DFT results

At the DFT-PBEsol level, a substitutional zirconium atom in fcc cobalt (1 out of 27) shows a density of electronic states g(E) within roughly 0.4 eV on either side of the Fermi level of 1.144 states/eV per atom, a near-EF spin polarization of -59.51 % and a maximum local spin moment of 1.680 Bohr magnetons.

According to DFT-PBEsol, a neutral chromium interstitial in VCrP2O8F2 (P-1, triclinic) (cell size N_atoms = 28) has a displacement d_max of the most displaced host atom of 0.420 angstrom.

According to DFT (r2SCAN), a neutral indium vacancy (site 4 of 5) in GaIn5As3Sb3 (P3m1, trigonal) (36-atom simulation cell, with respect to the elemental phases) has an E_form of 3.74 eV.

At the PET-OMat-S (machine-learned potential) level, a neutral arsenic-on-phosphorus antisite defect in Al3Ga2PAs4 (R3m, rhombohedral) (70-atom simulation cell, with respect to the elemental phases) shows an E_form of 0.13 eV.

At the r2SCAN+SOC level, a neutral titanium-on-copper antisite defect in InCuPdTi (F-43m, cubic) (cell size N_atoms = 32) shows a density of electronic states g(E) within roughly 0.4 eV on either side of the Fermi level of 0.543 states/eV per atom.

According to GW (G₀W₀@HSE06), GaAl3PAs3 (Pmm2) has a calculated widest DOS gap near the Fermi level EF of 1.906 eV and a calculated energy separation between the highest filled and lowest empty states of 1.906 eV.

At the r2SCAN+D3(BJ) level, a (100) slab of AuSc3O6 (P-1, triclinic) (film 6.4 angstroms in thickness) shows an electron affinity χ of 3.55 eV.

According to DFT (r2SCAN), an arsenic-for-nitrogen substitution (site 2 of 2) in orthorhombic beryllium silicon nitride (1 out of 32) (remark: doubtful: the cell isn't fully relaxed) has a substitution energy E_sub of 6.79 eV.

According to DFT (LDA), the (010) surface of PtPd5GeSi2 (Amm2) (22.3 Å film) (remark: doubtful: it includes the strain energy of another functional's geometry) has a surface energy σ of 1.94 J/m2.

At the DFT (r2SCAN) level, a (001) slab of Zn3Y (Pnma, orthorhombic) (film 5.0 angstroms in thickness) shows a surface energy σ of 1.29 J/m2.

At the SevenNet-l3i5+D3(BJ) (machine-learned potential) level, TiP2O6F2 (P-3m1) shows an average volume per atom of 13.0 Å3/atom.

According to WC, a (010) slab of Zn2HgSSe2 (Cm, monoclinic) (film 6.0 angstroms in thickness) has a calculated VBM–CBM gap of 1.79 eV.

According to PET-MAD-S 1.6 (machine-learned potential), a (11-20) slab of Hf2PSe (R3m, rhombohedral) (film 3.6 angstroms in thickness) has a surface energy σ of 1.31 J/m2.

According to DFT (r2SCAN), a chromium-for-vanadium substitution in MoV2Si (P42/mmc, tetragonal) (1 out of 16) has a substitution energy E_sub of 0.53 eV.

According to hybrid DFT (HSE06), a neutral yttrium vacancy (next to 1 Ga and 7 Zn) in GaZn3Y4 (R-3m, rhombohedral) (cell size N_atoms = 32) has a density of electronic states g(E) within roughly 0.4 eV on either side of the Fermi level of 0.630 states/eV per atom.

At the hybrid DFT (HSE06) level, the (100) surface of BaCuAs (I41md) (6.6 Å film) (remark: doubtful: it includes the strain energy of another functional's geometry) shows a surface energy σ of 0.94 J/m2.